Computed values

Crystal  Space group  Case  Functional  Remark  Result
amorphous InGaZnO4 slab bearing 6.9 OH per square nanometer of surface  -  band of the antisymmetric deformation of CH3 bonded to N (4 modes per cell) at the reacting site before the step O-H* + O-SiMe2(NMe2)* → (O)2SiMe2* + HNMe2 (earlier: SiMe2(NMe2)2 binds at O-H and loses NMe2 as HNMe2), 1.2 nm² cell  r2SCAN+rVV10  such values missed their lab check in r2SCAN+rVV10; one small patch, and a learned potential made the glass  harmonic wave number of the lowest-energy mode in the band 1465 1/cm; harmonic vibrational frequency of the band's highest mode 1505 1/cm
reaction Ru(hfac)2(CO)2* → Ru(hfac)(CO)2* + hfac* on Ru(0001) precovered with 3.8 NH per nm²  -  1.59 nm² cell, hfac: hexafluoroacetylacetonate  r2SCAN+rVV10//rev-vdW-DF2  the same calculation in rev-vdW-DF2 missed its lab check on clean surfaces' barriers; the clean surface was searched harder than the layer; DFT didn't follow the whole path; the clean surface's value is doubtful; it binds differently on the clean surface  change in transition-state energy from the clean surface, with both energies relative to the gas 0.21 eV
alpha-quartz SiO2  -  complex formed by an oxygen vacancy defect and a sulfur-for-oxygen substitution, charge -1, spin 1/2, about C1 symmetry, nucleus: O with 2 Si at 1.60 to 1.69 Å, 1.69 Å from the atom with the most spin  r2SCAN on HSE06 geometries  a lower, rearranged state exists  CQ(¹⁷O) -3.79 MHz; spin density integrated over the atom's Voronoi cell 0.089 electrons
bare monoclinic ZrO2(001) substrate  -  ordered monolayer of the phosphonic acid C4H11O3P (R-PO(OH)2 → RPO3H* + H*, R = butyl, H* on a surface anion), 3.73 molecules per nm², 1 per cell  optB88-vdW on rev-vdW-DF2 geometries  not checked against measurements; the surface may rebuild to a lower form  SAM formation energy per molecule vs the unfunctionalized surface and gas-phase precursor (negative if exothermic) -3.73 eV
a-Al2SiO5  -  reaction Al-O + H2 → Al-H + H-O of one molecule with one Al-O bond, at one 1.74 Å bond picked as typical, with the attacked Al bonded to 4 O, and the leaving O to 3 Al at angles of 100° and 129° to the bond  r2SCAN+rVV10  a learned potential made the glass; other bonds change too; the attacked bond doesn't fully break; a higher saddle may lie on the way  zero-point energy correction to the transition-state energy relative to the free gas and the empty glass 0.18 eV
AlEt3 adsorbed on GaN(0001), with OH on three in four of the top Ga atoms and H2O on the rest  -  coverage 0.95 per nm², reacted: split into AlC4H11O (with OH from the surface, on O) and C2H5 (on Ga), 1 Al-C bond opened  r2SCAN+rVV10  not checked against measurements; the slab has an unscreened polarization field; counts from the monomer, though the vapour can be largely dimers; the surface is metastable, as it has a lower form; other products may be lower  E_ads for reactive adsorption from the gas phase (negative if exothermic) -1.92 eV
zinc blende Si0.5Ge0.5  F-43m  complex formed by an antimony-for-silicon substitution and a phosphorus-for-germanium substitution, an ordered alloy, charge +1, spin 1/2, about C3v symmetry, nucleus: Si with 4 Ge at 2.39 to 2.40 Å, 9.64 Å from the atom with the most spin, mean of 3 alike  PBEsol on HSE06 geometries  rough, as it's sensitive to the k-mesh; the isotropic part lacks core polarization  ²⁹Si Fermi contact term -20.5 MHz; ²⁹Si anisotropic HFCC A_aniso (A∥ = A_iso + 2A_aniso) -0.24 MHz
bare Re(0001)  -  ordered monolayer of the thiol C12H26S (R-SH → RS* + ½ H2, R = dodecyl), 5.08 molecules per nm², 1 per cell  optB88-vdW on rev-vdW-DF2 geometries  this kind of calculation missed its lab check; such changes were mostly too negative; noisy by about 0.05 eV  ΔWF upon coating -1.73 eV
reaction RhCl(CO)2* → Rh(CO)2* + Cl* on Si-terminated MnP-type RhSi(011) (axes b < a < c) precovered with 3.8 N(CH3)2 per nm²  -  1.58 nm² cell  harmonic transition-state theory on RPBE//rev-vdW-DF2  the saddle has no imaginary mode on a rigid slab; may be too fast, as any rise to the separated fragments isn't counted  log10(kf/s⁻¹) at 200 °C 11.0; log10(kf/s⁻¹) at 300 °C 11.4; log10(kf/s⁻¹) at 400 °C 11.6; log10(reaction probability per collision from the gas) at 300 °C, site blocking by the layer ignored -1.0
a-ZrSiO4  -  reaction Si-O + NH3 → Si-NH2 + H-O of one molecule with one Si-O bond, at one 1.68 Å bond picked as typical, with the attacked Si bonded to 4 O, and the leaving O to 2 Si and 1 Zr at angles of 87° and 123° to the bond  r2SCAN+rVV10  a learned potential made the glass; other bonds change too  zero-point correction ΔE_ZPE for the intact molecule adjacent to the bond before reaction (vs. isolated molecule and pristine glass) 0.17 eV; reaction-energy zero-point correction ΔZPE (free gas and pristine glass as reference) 0.11 eV
Ga dangling bond (backed by three N) with added SH near the interface of HfO2 on GaN(0001)  -  0.7 Å into the GaN from interface 1, the Ga face, (0001), of GaN against HfO2  TASK  one site in one model; a metastable level in HSE06; a lower structure may be missing; the passivant also bonds to other atoms; its depth differs with its charge; the same calculation in HSE06 missed its lab check  (+2/+1) charge transition level above the VBM of GaN 0.88 eV
the gas-phase ion-pair formation e⁻ + Sb(OH)(OiPr)2 → Sb(OiPr)2⁺ + OH⁻ + e⁻  -  -  r2SCAN-D4//ωB97X-D3(BJ)  not checked against measurements  0 K thermochemical threshold energy 8.75 eV
the reaction Al(CH3CH(CH2)CH3)(Cp)* → Al(CH3CH(CH2)CH3)* + (Cp)* on Al/Cu-terminated η2-CuAl(001) (axes b < c < a)  -  -  rev-vdW-DF2  this method puts whole depositions too far uphill  ΔrE for separately adsorbed species -0.43 eV
θ-Al2O3  C2/m  Mg on Al's site, charge 0, spin 1/2, on the Al site with 6 O at a mean 1.93 Å, about C1 symmetry, nucleus: Mg with 6 O at 1.96 to 2.12 Å, part of the defect, 2.12 Å from the atom with the most spin  DD-PBE0 on HSE06 geometries  HSE06, which gave the structure, may spread the hole too far; the isotropic part lacks core polarization  ²⁵Mg Fermi contact term a_iso 1.78 MHz; b(²⁵Mg) = (A∥ − a)/2 -0.28 MHz
Ti5Si3  P63/mcm  V_Si–Ar complex  r2SCAN+rVV10 on rescaled r2SCAN geometries  not checked against measurements  log₁₀(N_vac/N_host) for a trapped Ar fraction of 0.5 at T = 100 °C -12.4; log₁₀(N_vac/N_host) for a trapped Ar fraction of 0.5 at T = 400 °C -7.5; log₁₀(N_vac/N_host) for a trapped Ar fraction of 0.5 at T = 800 °C -5.3
TiTaN2  I41/amd  migration of the fluorine interstitial, in the fastest direction, nearly isotropic, under 1 bar each of HF and H2, as if the solution stayed dilute and no compound formed  RPBE + harmonic transition-state theory on rescaled r2SCAN geometries and vibrations  not checked against measurements; the real crystal is probably full of vacancies, unlike this ideal one  base-10 logarithm of the permeability in atoms per meter per second at 100 °C -55.3; base-10 logarithm of the permeability in atoms per meter per second at 400 °C -22.7; base-10 logarithm of the permeability in atoms per meter per second at 800 °C -7.5
a single W adatom on Cu(111) with Cr in a quarter of its top layer  -  -  GGA-PBEsol  not checked against measurements; a lower route may have been missed; functionals disagree on its spin; the added element's arrangement is assumed  activation energy for adatom hopping along the easiest direction 1.228 eV
CH2CHCH(ads) → CHCHCH(ads) + H(ads) on Si-terminated Mo5Si3(110)  -  -  harmonic transition-state theory on r2SCAN+rVV10//rev-vdW-DF2  the same calculation in rev-vdW-DF2 missed its lab check on barriers  log10(kf/s⁻¹) at 200 °C 4.6; log10(kf/s⁻¹) at 300 °C 6.1; log10(kf/s⁻¹) at 400 °C 7.2; log10 of the reverse reaction rate per site in s⁻¹ at unit coverages and 300 °C 3.9
amorphous gallium-zinc oxide (1:5 Ga:Zn)  -  O atom (bonded to 4 Zn; 1.51 Å from the defect) at an O vacancy holding one H (charge +1; as H on metal; the missing O was bonded to 1 Ga and 3 Zn; nearest metals Zn at 1.9 Å, Ga at 2.0 Å, Zn at 2.0 Å, Zn at 2.4 Å and Zn at 3.1 Å)  LAK on r2SCAN geometries  such values missed their lab check; a learned potential made the glass  nuclear quadrupole coupling constant C_Q of ¹⁷O -2.23 MHz
the 180° domain wall on (010) in polar orthorhombic (Pca21) HfO2  -  with the tetragonal pattern kept and the polar layers shifted by half a cell, strained across the polar axis by +1.5% along a and 0% along b  HSE06 on r2SCAN+rVV10 geometries  not checked against measurements  domain-wall energy 328.4 mJ/m²
amorphous Ga-Zn oxide (Ga:Zn = 2:1)  -  Ga atom (bonded to 4 O; 3.77 Å from the defect) at an O vacancy (charge +2; the missing O was bonded to 2 Ga and 1 Zn; nearest metals Zn at 1.9 Å, Ga at 2.5 Å, Ga at 2.8 Å, Ga at 2.8 Å and Ga at 3.2 Å)  r²SCAN  such values missed their lab check; a learned potential made the glass  ⁷¹Ga quadrupolar coupling constant C_Q 11.2 MHz; electric field gradient asymmetry parameter 0.70
H/Si(001)-(2×1) with unrebonded SB-type steps  -  reaction BH3(g) + H* → BH2* + H2(g) (exchange with a surface group; the two bonds swap partners) at a surface Si atom at a step's edge, 4.73 nm² cell  HSE06-D3(BJ)//r2SCAN+rVV10  not checked against measurements; a higher saddle may lie on the way; the saddle covers only a later part of the step; the saddle covers only part of the step  energy barrier of the reverse surface reaction, from adsorbed products 0.12 eV
O adsorbed on Rh(100)  -  1.7 O atoms/nm², most stable site  rev-vdW-DF2  -  z(O) − z(top atoms of clean surface) 1.03 Å; nearest-neighbor O–Rh distance 2.14 Å; atoms-in-molecules (AIM) charge of oxygen -0.80 e
Ge vacancy near the interface of HfO2/SiO2 on Si0.75Ge0.25(001) pseudomorphically strained to Si  -  7.3 Å into the Si0.75Ge0.25 from interface 4, the lower (001) face of Si0.75Ge0.25 against SiO2, at a site bonded to 1 Ge + 3 Si  HISS  one site in one model; the defect moves or rebonds away from this site; not converged with the cell's size; the same calculation in HSE06 missed its lab check  disproportionation energy U_eff for 2 D^q → D^(q+1) + D^(q−1), q = -1 0.50 eV